- Q³ α-cristobalite SiO$_2$(101) surface (4.9 SiOH nm⁻²), band of the O-H stretch of hydrogen-bonded OH bonded to Si (the higher in wavenumber of 2 such; one mode per cell) at the reacting site after the step O-Hf(C5H5)(NMe2)2* → O-HfH(C5H5)(NMe2)* + MeN=CH2 (earlier: HfCp(NMe2)3 binds at O-H and loses NMe2 as HNMe2), 1.6 nm² cell: GGA-PBEsol (remark: not checked against measurements; the product may have lower forms) surface-normal component of the infrared intensity per cell 330 km/mol